Task: estimate the r²SCAN result for an O vacancy with added H near the interface of amorphous HfO2 on amorphous InGaZn4O7 (0.9 Å into the amorphous InGaZn4O7 from interface 2) (remark: one site in one model; the passivant doesn't stay bonded at the defect; a nearby site is lower; a lower state of another sort isn't counted; includes a wider rearrangement of the stack; not checked against measurements).
Answer: passivation reaction energy at the midgap Fermi level of amorphous InGaZn4O7, chemical potential set by H2 molecules (negative if exothermic) -2.62 eV